Calculated properties

zinc selenide(11-20) surface (space group R3m), 6.0 Å thin film / PBEsol / surface energy per unit area 0.41 J m⁻² [observed: ZnSe (F-43m): surface energy = 0.6 J/m² ((110) face, fracture energy, fracture experiments)]
Ca2Cu2Sn (space group C2/c), (010) surface, 11.2 Å film / r2SCAN+rVV10 / surface energy per unit area 1.00 J m⁻²
WVO<sub>4</sub>(010) surface (space group Pmn2<sub>1</sub>), 9.4 Å thin film / HSE12s (remark: doubtful: it includes the strain energy of another functional's geometry) / surface energy per unit area 0.86 J m⁻²
Ag5Cu3 (space group I4mm), (100) surface, 7.9 Å film / MACE-MPA-0 (machine-learned potential) / surface energy per unit area 0.89 J m⁻²
Ti2GaC (space group R3m), (11-20) surface, 7.6 Å film / r2SCAN+SOC (remark: doubtful: it includes the strain energy of another functional's geometry) / surface energy per unit area 2.44 J m⁻²
Ta<sub>2</sub>Rh<sub>3</sub>(010) surface (space group Fdd2), 13.1 Å thin film / r2SCAN / surface energy per unit area 2.89 J m⁻²
TiW<sub>2</sub>(001) surface (space group I4/mmm), 19.0 Å thin film / PBEsol / surface energy per unit area 4.56 J m⁻²
Ti<sub>5</sub>In(10-10) surface (space group P-62m), 17.5 Å thin film / r2SCAN / surface energy per unit area 2.23 J m⁻²
GaAl<sub>2</sub>N<sub>2</sub>P(11-20) surface (space group P3m1), 10.0 Å thin film / HISS (remark: doubtful: it includes the strain energy of another functional's geometry) / surface energy per unit area 0.65 J m⁻²
Mg<sub>3</sub>IrCu<sub>2</sub>(10-10) surface (space group P-3m1), 3.8 Å thin film / PBEsol / surface energy per unit area 1.26 J m⁻²
MgCdZnTe<sub>3</sub>(010) surface (space group Imm2), 8.9 Å thin film / r2SCAN+rVV10 / surface energy per unit area 0.41 J m⁻²
Mn5Ni (space group P-62m), (10-10) surface, 3.7 Å film / r2SCAN / surface energy per unit area 3.52 J m⁻²
inverse Heusler Fe<sub>2</sub>CoGe(110) surface, 4.0 Å thin film / r2SCAN+rVV10 / surface energy per unit area 2.09 J m⁻²
Sc5BiTe4 (space group Immm), (010) surface, 5.8 Å film / PBEsol / surface energy per unit area 0.33 J m⁻²
FeCo<sub>4</sub>Ni<sub>3</sub>(11-20) surface (space group R3m), 6.1 Å thin film / GAM (remark: doubtful: it includes the strain energy of another functional's geometry) / surface energy per unit area 2.52 J m⁻²
BaSc<sub>4</sub>Al<sub>5</sub>(110) surface (space group P4/mmm), 9.8 Å thin film / HSE03 (remark: doubtful: it includes the strain energy of another functional's geometry) / surface energy per unit area 0.97 J m⁻²